First-principles data

r²SCAN+D3(BJ) run on PtV₂S₂Se₄ in No. 12 finished: density of states within about 0.2 eV of the Fermi level = 0.229 states/eV per atom